{"compound": "RbTl₂SF", "space_group": "#11", "method": "r2SCAN+rVV10", "shortest Tl–F distance [Å]": 2.54, "shortest Rb–F distance [Å]": 2.71, "shortest Tl–S distance [Å]": 2.89}
{"compound": "ordered Na₀.₅Li₀.₅O", "space_group": "#194", "method": "r2SCAN shifted to the HSE06 gap", "refractive index extrapolated to infinite wavelength": 1.57, "optical permittivity ε_opt": 2.48, "index of refraction at 589 nm": 1.59, "optical anisotropy Δn in the long-wavelength limit": 0.249, "Δn at 589 nm": 0.256, "Abbe coefficient": 37}
{"compound": "Ni-Rh-Ir-Ga compound NiRh₄IrGa₂", "space_group": "#123", "method": "r²SCAN", "absolute local spin moment on Ni including SOC [Bohr magnetons]": 0.82, "absolute local spin moment on Rh including SOC [Bohr magnetons]": 0.16}
{"compound": "copper molybdenum oxide Cu₃Mo₂O₉", "space_group": "#2", "method": "r²SCAN", "band-gap shift per unit pressure [meV/GPa]": -4.1, "calculated slope of Eg versus the natural logarithm of volume [eV]": 0.15, "calculated dE_g^dir/d ln V [eV]": -0.14, "slope of ln(magnetic moment) vs. ln(volume)": 0.01, "hydrostatic bulk modulus [GPa]": 37.4}
{"compound": "Ca-Sc-Ta-Ir compound CaScTaIr₂", "space_group": "#119", "method": "r²SCAN", "N(EF) including spin-orbit coupling [per eV per atom]": 0.67, "E_coh with spin-orbit coupling [eV atom⁻¹]": 5.97}
{"compound": "Ba5In4Te4Se7", "space_group": "Imm2", "method": "HSE06", "calculated smallest direct gap [eV]": 1.83, "calculated band gap with SOC [eV]": 1.70, "calculated SOC-corrected minimum direct gap [eV]": 1.70}
{"compound": "barium magnesium selenide BaMg₂Se₃", "space_group": "#71", "method": "r2SCAN+rVV10", "CBM effective mass [mₑ]": 0.44}
{"compound": "gadolinium ytterbium selenide GdYbSe₃", "space_group": "#63", "method": "r2SCAN+rVV10", "N(EF) including spin-orbit coupling [per eV per atom]": 0.49}